Simulation summary

Compound & System & Method & Remark & Stretched Ta-C bond length in the TS geometry (bond breaking) [Å] & Rigid-slab imaginary frequency at the first-order saddle point, given as a positive number [cm-1] & net atomic Bader charges summed over the adsorbate in the transition state [e] & ZPE correction to E_a,fwd [eV] \\
\hline
the reaction Ta(CH3)3Cl2* → Ta(CH3)2Cl2* + CH3* on Al-terminated Al3Ta(110) precovered with 17.2 Al per nm² & 1.4 nm² cell & rev-vdW-DF2 & DFT didn't follow the whole path & 2.34 & 338 & -0.91 & -0.06 \\